Calculated properties

Compound  Symmetry  System  Method  Dilute heat of solution of U [eV]  Uranium solution energy E<sub>sol</sub> at saturation [eV]  Change in supercell volume due to one U atom [Å^3]  Binding energy of the uranium–vacancy complex [eV]
B2 TiRu  Pm-3m  dilute U solute  DFT-r2SCAN  0.81  1.48  9.3  0.87